{"formula": "Mg5Zn", "sg": "P-6m2, no. 187", "case": "(11-20) surface plane, 6.3 Å film", "xc": "r²SCAN", "mean distance to the nearest neighbour [Å]": 2.892, "distance between the film's outermost nuclei [Å]": 4.655, "shortest distance between two atoms [Å]": 2.598}
{"formula": "Sn5Ge7", "sg": "P3", "xc": "r²SCAN", "lattice constant a [Å]": 7.388, "lattice constant c [Å]": 7.048}
{"formula": "Ta2RhAl3", "sg": "P63/mmc, no. 194", "case": "vanadium-for-Ta substitution, 1 in 12", "xc": "r²SCAN", "substitution energy [eV]": 0.68}
{"formula": "NbPtCu3Ni", "sg": "R3m, no. 160", "xc": "r²SCAN", "computed band gap [eV]": 0.00}
{"formula": "VMo2", "sg": "P21/m", "case": "(010) surface, 10.9 Å film", "xc": "r²SCAN", "mean distance to the nearest neighbour [Å]": 2.595, "distance between the film's outermost nuclei [Å]": 8.675, "shortest distance between two atoms [Å]": 2.547}
{"formula": "ordered PbSe0.8Te0.2", "sg": "I4/mmm, no. 139", "xc": "r²SCAN", "mean electron effective mass [m_e]": 0.16}
{"formula": "Au2Cu2Sn", "sg": "I4mm", "case": "Cd substituting for Au (10-fold site), 1 in 10", "xc": "N12", "remark": "doubtful: it includes the strain energy of another functional's geometry", "substitution energy [eV]": 0.11}
{"formula": "MgZrAl", "case": "slab model of the (10-10) surface, about 14 Å thick (on the ordered crystal's own axes), with In for the outermost Al", "xc": "LDA", "remark": "doubtful: the average over energy may be far from the value at the Fermi level itself, and can even change the other way", "density of states within about 0.2 eV of the Fermi level [states/eV per atom]": 0.794}